At the WC level, orthorhombic silver gallium disulfide (AgGaS2) (Pmn21) shows a density of electronic states g(E) within roughly 0.2 eV on either side of the Fermi level of 0.027 states/eV per atom.

At the PET-MAD-S 1.6 (machine-learned potential) level, trigonal HfMoN2 (P-3m1) shows a G_Hill of 150.2 GPa, a VRH Young's modulus of 378.9 GPa, a C11 of 386.9 GPa, a C12 of 116.1 GPa, a C13 of 237.7 GPa and a C33 of 550.4 GPa.

According to B3LYP, tetragonal barium metatitanate (-4.5% uniaxial strain along [001]) has a calculated minimum direct band gap of 3.816 eV. Measurements on unstrained BaTiO3 (tetragonal, P4mm) find a smallest direct gap of 3.13 eV (single crystal, 298 K, from k^2 extrapolation, optical absorption edge).

According to DFT (PBEsol), orthorhombic Ni6GeSi5 (Pmm2) has a density of electronic states g(E) within roughly 0.4 eV on either side of the Fermi level of 0.284 states/eV per atom.

According to DFT (PBEsol), blue gold (AuIn2) (-1% biaxial strain in the (001) plane) has a density of 10.31 g/cm3, a mean nearest-neighbour distance of 2.816 angstrom, a distance from gold to the closest atom in its first coordination shell of 2.816 angstrom, a largest Au–ligand distance in the first coordination shell of 2.816 angstrom and a strain along the (001) plane normal of 1.085 %. In experiments on unstrained AuIn2 (Fm-3m), the density is 10.3 g/cm³.

According to DFT (r2SCAN), Cr3P (I-4) (+1.5% biaxial strain in the (001) plane, other dimensions held) (remark: doubtful: the average over energy may be far from the value at the Fermi level itself, and can even change the other way) has a density of electronic states g(E) within roughly 0.4 eV on either side of the Fermi level of 0.967 states/eV per atom.

According to GFN1-xTB (tight binding), monoclinic Ti3NbO8 (P2/m) (-1.5% biaxial strain in the (100) plane) has a calculated band gap of 0.00 eV.

According to DFT-LDA, rhombohedral BeMg3Hg3Te7 (R3m) (remark: doubtful: the gap is so narrow that the bands may be inverted) has an orientationally averaged effective hole mass (harmonic average) of 0.109 mₑ.

At the DFT (PBEsol) level, WMoO6 (Imma) (+1.5% biaxial strain in the (001) plane) (remark: doubtful: the gap is so narrow that the bands may be crossed or inverted) shows a calculated band gap of 0.14 eV.

According to PET-OMat-S+D3(BJ) (machine-learned potential), orthorhombic TaNb2AsO10 (Amm2) has an atomic volume of 16.2 Å^3/atom.

At the DFT (PBE) level, V6Mn2Co4C (Fd-3m) shows an E_form of -0.17 eV per atom.

At the DFT (r2SCAN) level, full-Heusler MnCo2Sb shows an average Fermi velocity of 8.383 10⁵ m/s and a largest single-site spin moment (m_max) of 3.616 μB.